Simulation summary

r²SCAN with half a core hole gives an O atom (of a hydroxyl; neighbours Zn at 1.97 Å (which has 4 O), Zn at 2.06 Å (4 O), Ga at 2.10 Å (5 O); H at 0.984 Å; 0.98 Å from the defect) at interstitial H (charge +1; as a hydroxyl; nearest metals Zn at 2.3 Å, Zn at 2.5 Å, Ga at 2.7 Å, Ga at 3.0 Å and In at 3.0 Å) in amorphous InGaZnO4 (cooled at 270 K/ps) (1 eV broadening, energy scale calibrated to ZnO's measured peak) (remark: not checked against measurements; a learned potential made the glass) a peak cross-section of the O K-edge absorption (1st of 2 peaks) of 1.08 Mb and a peak cross-section of the O K-edge absorption (2nd of 2 peaks) of 1.27 Mb.